First-principles data

Task: estimate the r²SCAN+rVV10 result for the reaction Zr-O-H* + TiCl4 → Zr-O-TiCl3* + HCl (next cycle's ligand exchange; following O-H* + ZrCl4 → O-ZrCl3* + HCl and then O-ZrCl3* + H2O → O-ZrCl2(OH)* + HCl and then O-ZrCl2(OH)* + H2O → O-ZrCl(OH)2* + HCl and then O-ZrCl(OH)2* + H2O → O-Zr(OH)3* + HCl; the grafted Zr is bonded to one O and one OH of the surface) on (101)-oriented alpha-cristobalite SiO$_{2}$ with a silanol number of 4.9 OH/nm2 (all single silanols) (computational cell spanning 1.63 nm^2) (remark: this method missed its lab check on barriers; other bonds change too).
Answer: activation energy from the adsorbed state 1.12 eV, E$_{TS}$ relative to the separated reactants -0.40 eV, reverse barrier height measured from the adsorbed product state 0.19 eV and effective barrier with desorption included (largest climb from any state to a later one along the reaction path) 1.22 eV

Q: What does RPBE//r²SCAN+rVV10 give for the etch step (*Ge)2GeF2 + H2O(g) → (*Ge)GeF2(OH) + *GeH (H2O breaking the Ge-Ge back bond; once the site has reacted with 1 F2) on (100) germanium with a 2×1 dimer reconstruction and every dimer atom singly F-terminated (lateral cell size: 1.28 nm²) (remark: r2SCAN+rVV10 missed its lab check on barriers)?
A: The activation energy from the adsorbed state is 1.32 eV, the barrier height relative to the separated reactants is 1.17 eV and the E$_{a}$ (reverse) is 0.58 eV.